r2SCAN run on (10-10)-oriented MAX-phase GaZr2C surface finished: work function φ = 3.3 eV